Simulation summary

Task: estimate the r²SCAN+rVV10 result for BaMn2Sb2 (I4/mmm).
Answer: cell volume per atom 28 Å³/atom

Q: What does r2SCAN give for cobalt monogermanide (Pnma)?
A: The cell volume per atom is 13 Å³/atom.

Task: estimate the r2SCAN result for SrLaPd2As2O2 (P4mm).
Answer: cell volume per atom 20 Å³/atom

Task: estimate the r2SCAN result for Ca4YSb3 (P-31m).
Answer: cell volume per atom 30 Å³/atom